DFT results

SOGGA run on hafnium zirconium tantalum sulfide Hf2ZrTaS8 in #12, neutral Zr_Hf center, 36-atom cell finished: D(E) averaged from about 0.4 eV below to about 0.4 eV above EF = 0.302 states/eV per atom
DFT-PBEsol run on Au-In-Ga-Sn compound Au3InGaSn in #11 finished: D(E) averaged from about 0.4 eV below to about 0.4 eV above EF = 0.331 states/eV per atom